Q: What does DFT (r2SCAN) give for ytterbium oxyselenide (P-3m1, trigonal)?
A: The ΔEf is -2.99 eV per atom.

Task: estimate the r2SCAN+U result for a substitutionally disordered alloy of La2NiPt0.25Mn0.75O6 (P21/c, monoclinic).
Answer: ΔEf -2.74 eV per atom

Q: What does r2SCAN+rVV10 give for SeTe4Zn5 (P3m1, trigonal)?
A: The ΔEf is -0.57 eV per atom.

Q: What does DFT (r2SCAN) give for a random alloy of Sc0.75Y0.25AlO3 (Pnma)?
A: The ΔEf is -3.57 eV per atom.

Q: What does r2SCAN+rVV10 give for BiAlCl6 (bismuth aluminum chloride) (P21/c, monoclinic)?
A: The ΔEf is -1.53 eV per atom.

Q: What does DFT (r2SCAN) give for a random alloy of Sr0.7Ba2.3V2O8 (R-3m)?
A: The ΔEf is -3.13 eV per atom.

Task: estimate the DFT (r2SCAN) result for Ti5MoC6 (titanium molybdenum carbide) (C2/m, monoclinic).
Answer: ΔEf -0.85 eV per atom

Task: estimate the r2SCAN+rVV10 result for Sr2P (strontium phosphide) (R-3m, rhombohedral).
Answer: ΔEf -1.01 eV per atom

Task: estimate the DFT (r2SCAN) result for a random alloy of Lu0.65Bi0.35VO4 (I41/a).
Answer: ΔEf -2.83 eV per atom

Q: What does r2SCAN+U give for a substitutionally disordered alloy of Zn0.875Mg0.125V2O4 (I41/a, tetragonal)?
A: The ΔEf is -2.38 eV per atom.

Q: What does DFT (r2SCAN) give for Ag2V3TeS6 (Pm)?
A: The ΔEf is -0.84 eV per atom.

Q: What does DFT (r2SCAN) give for MgCuAs (P4/nmm)?
A: The ΔEf is -0.43 eV per atom.

Q: What does DFT (r2SCAN) give for a random alloy of Si0.969Ti0.031C (F-43m)?
A: The ΔEf is -0.28 eV per atom.

Task: estimate the r2SCAN+rVV10 result for Ta2PdTe6 (tantalum palladium telluride) (C2/m, monoclinic).
Answer: ΔEf -0.39 eV per atom

Task: estimate the DFT (r2SCAN) result for a substitutionally disordered alloy of CoSnTa (I4/mcm, tetragonal).
Answer: ΔEf 0.03 eV per atom

Q: What does DFT (r2SCAN) give for Ti3MoC4 (titanium molybdenum carbide) (R-3m, rhombohedral)?
A: The ΔEf is -0.75 eV per atom.